First-principles data

compound	case	method	remark	result
wurtzite GaN with Sc on 16.7% of the cation sites	stress-free, one quasi-random Ga40Sc8N48 cell	r²SCAN+rVV10	-	a lattice parameter 3.235 angstrom; unit-cell edge c 5.196 angstrom
rutile-structured TiO₂ with 2 yttrium substituted for titanium and 1 missing oxygen atom per 8 formula units	most energetically favorable configuration examined, (101) film epitaxially constrained to the RuO₂ lattice, symmetry P1, ideal rutile parent-cell axes	r²SCAN+rVV10	not checked against measurements; the rutile cell is partly reconstructed	unit cell parameter a 4.644 angstrom; b 4.474 angstrom; cell parameter along the c axis 3.220 angstrom; V/Z 33.09 Å3; maximum lattice angle deviation from 90° 7.2 degrees
Al₀.₆₇Sc₀.₃₃N:Y (12.5 cat%), layered hexagonal structure with the layers fixed flat	zero external stress, random alloy modelled by one Al₂₆Sc₁₆Y₆N₄₈ SQS	r²SCAN+rVV10	not checked against measurements	a lattice parameter 3.512 angstrom; unit-cell edge c 4.425 angstrom
polar o-HfO₂ with 3.12% of the cations replaced by Co and 1.56% of the O sites left vacant as compensation	zero external stress, random alloy modelled by one Hf₃₁CoO₆₃ SQS	DFT (r2SCAN)	not checked against measurements	a lattice parameter 5.239 angstrom; lattice parameter b 5.027 angstrom; unit-cell edge c 5.069 angstrom
polar orthorhombic (Pca21) HfO2 with W on 6.25% of the cation sites and compensating vacancies on 3.12% of the cation sites	stress-free, one quasi-random Hf29W2O64 cell	hybrid DFT (HSE06)	not checked against measurements	a lattice parameter 5.261 angstrom; lattice parameter b 5.016 angstrom; unit-cell edge c 5.052 angstrom
Mg and W co-doped wurtzite AlN (6.25% and 2.08% of cation sites, respectively)	zero external stress, random alloy modelled by one Al₄₄Mg₃WN₄₈ SQS	DFT-LDA	not checked against measurements	a lattice parameter 3.114 angstrom; unit-cell edge c 4.953 angstrom
rutile TiO2 with 1 Be for Ti and 1 O vacancy in 12 formula units	lowest arrangement found, stress-free, space group P1, the ideal rutile cell's axes a ≤ b	DFT-LDA	not checked against measurements	unit cell parameter a 4.561 angstrom; b 4.565 angstrom; cell parameter along the c axis 2.903 angstrom; V/Z 30.23 Å3; maximum lattice angle deviation from 90° 0.8 degrees
wurtzite AlN alloyed with Lu at 8.33% of the cation sites	(0001) film, in-plane biaxial strain -1%, a single quasi-random Al₄₄Lu₄N₄₈ configuration	DFT (r2SCAN)	not checked against measurements	a lattice parameter 3.129 angstrom; unit-cell edge c 5.051 angstrom
polar orthorhombic (Pca21) Hf0.5Zr0.5O2 with S on 3.12% of the anion sites	zero external stress, random alloy modelled by one Hf₁₆Zr₁₆O₆₂S₂ SQS	DFT (r2SCAN)	not checked against measurements	a lattice parameter 5.294 angstrom; lattice parameter b 5.090 angstrom; unit-cell edge c 5.093 angstrom
nitrogen-deficient layered hexagonal AlN (no buckling allowed) with Zn at a cation fraction of 12.5% compensated by vacancies at 4.17% of the nitrogen positions	zero external stress, random alloy modelled by one Al₄₂Zn₆N₄₆ SQS	DFT-LDA	not checked against measurements	a lattice parameter 3.301 angstrom; unit-cell edge c 4.132 angstrom
layered hexagonal (held flat) GaN with Lu on 50% of the cation sites	stress-free, one quasi-random Ga24Lu24N48 cell	DFT (r2SCAN)	not checked against measurements	a lattice parameter 3.618 angstrom; unit-cell edge c 4.717 angstrom
zinc-blende-type GaN alloyed with Hf, with cation-site fractions of 12.5% Hf and 4.17% compensating vacancies	zero external stress, random alloy modelled by one Ga₄₀Hf₆N₄₈ SQS	DFT (r2SCAN)	not checked against measurements	a lattice parameter 4.540 angstrom